ordered Zr0.5Ti0.5N (space group #12) was studied in PBE, where its formation energy equals -1.7 eV per atom.